DFT results

r²SCAN gives orthorhombic Pt$_2$NiZnO$_6$ (Cmmm) (species: O2) an energy required to liberate one O$_2$ molecule of 1.32 eV per molecule and a mass of O$_2$ liberated in step 1 per unit mass of starting material of 1.7 %. r²SCAN, against HSE06's band edges gives interstitial F in ZrMoO5 (C2/c) a donor ionization energy of 2.90 eV, an ionization energy of the deepest defect level, measured from the nearer band edge of 0.83 eV and an acceptor level above the VBM of 0.83 eV.